Calculated properties

Formula; System; Method; Remark; Result
freestanding Hf0.5Zr0.5O2 membrane with (101) faces and 8 cation layers, derived from the polar oIII polymorph (Pca2_1); polar axis c, Hf and Zr in alternate planes, with 1 × (O replaced by N on the positive face and O replaced by F on the negative face) per 37 Å² cell; HSE06 on r2SCAN+rVV10 geometries; "not checked against measurements; the bare film is only metastable"; "energy change from the bare film (per pair of charges put on the faces, taking up HF and NH3 and giving off H2O, negative if favorable) -0.364 eV; change in ionization potential relative to the bare film (from the bulk VBM, averaged over both surfaces) 0.47 eV"
unsupported 6-cation-layer ZrO2 (001) slab cleaved from the tetragonal P42/nmc phase; indexed on a 3.6 × 3.6 × 5.2 Å cell, with 1 HF taken up on each face per 26 Å² cell; r2SCAN on r2SCAN+rVV10 geometries; "not checked against measurements; the film left that phase as it relaxed, and what it became depends on the search; the bare film is only metastable"; average adsorption energy E_ads per HF molecule, referenced to the clean slab (negative if favourable) -2.326 eV